DFT results

- lead tin zinc selenide PbSn4ZnSe6 [P2/m, #10]: MS-PBEl V/N 26.8 Å^3/atom
- LiSbSe2 [R-3m, #166], at the lattice parameters of InSbSe2: GGA-PBEsol Voigt–Reuss–Hill shear modulus 11.94 GPa, polycrystalline Young's modulus (Hill) 29.70 GPa, elastic stiffness c11 57.74 GPa, elastic stiffness c12 12.27 GPa, elastic stiffness c13 3.35 GPa